{"compound": "orthorhombic Cu₂SeSO₈", "space_group": "Amm2", "method": "PBEsol", "S–neighbour distance averaged over the 4 closest atoms [Å]": 1.492}
{"compound": "orthorhombic Hg₂ZnTeS₂", "space_group": "Imm2", "method": "PBE", "S–neighbour distance averaged over the 4 closest atoms [Å]": 2.554}
{"compound": "monoclinic Li₂H₂SO₅", "space_group": "P2₁", "method": "PBEsol", "S–neighbour distance averaged over the 4 closest atoms [Å]": 1.486}
{"compound": "triclinic Cd₄Zn₂Te₅S", "space_group": "P1", "method": "PBEsol", "S–neighbour distance averaged over the 4 closest atoms [Å]": 2.465}
{"compound": "orthorhombic Zn₄SeS₂Te", "space_group": "Amm2", "method": "PBEsol", "S–neighbour distance averaged over the 4 closest atoms [Å]": 2.360}
{"compound": "monoclinic HgZnS₂O₈", "space_group": "Pm", "method": "PBEsol", "S–neighbour distance averaged over the 4 closest atoms [Å]": 1.493}
{"compound": "orthorhombic GeSc₂SeTe₂S", "space_group": "Imm2", "method": "PBEsol", "S–neighbour distance averaged over the 4 closest atoms [Å]": 2.719}
{"compound": "orthorhombic Na₄CrSO₈", "space_group": "Amm2", "method": "PBEsol", "S–neighbour distance averaged over the 4 closest atoms [Å]": 1.490}
{"compound": "Li2GeSeS2", "space_group": "Cc", "method": "PBE", "S–neighbour distance averaged over the 4 closest atoms [Å]": 2.419, "Se–neighbour distance averaged over the 4 closest atoms [Å]": 2.485}
{"compound": "monoclinic Cd₂HgZn₂S₅", "space_group": "Cm", "method": "PBE", "S–neighbour distance averaged over the 4 closest atoms [Å]": 2.492}
{"compound": "monoclinic Mg₃Hg₃Se₅S", "space_group": "Cm", "method": "PBE", "S–neighbour distance averaged over the 4 closest atoms [Å]": 2.569, "Se–neighbour distance averaged over the 4 closest atoms [Å]": 2.648}
{"compound": "monoclinic Cd₆Te₃SSe₂", "space_group": "Cm", "method": "r²SCAN", "S–neighbour distance averaged over the 4 closest atoms [Å]": 2.587, "Te–neighbour distance averaged over the 4 closest atoms [Å]": 2.820}
{"compound": "monoclinic Hg₃Mg₃Se₄S₂", "space_group": "Cm", "method": "PBEsol", "S–neighbour distance averaged over the 4 closest atoms [Å]": 2.503, "Se–neighbour distance averaged over the 4 closest atoms [Å]": 2.617}
{"compound": "monoclinic CdHgZn₂Se₂S₂", "space_group": "Pm", "method": "PBEsol", "S–neighbour distance averaged over the 4 closest atoms [Å]": 2.445, "Se–neighbour distance averaged over the 4 closest atoms [Å]": 2.533}
{"compound": "Li4H4SeSO10", "space_group": "P1", "method": "PBEsol", "S–neighbour distance averaged over the 4 closest atoms [Å]": 1.490}
{"compound": "orthorhombic Hg₄Cd₄Se₄TeS₃", "space_group": "Imm2", "method": "PBE", "S–neighbour distance averaged over the 4 closest atoms [Å]": 2.618}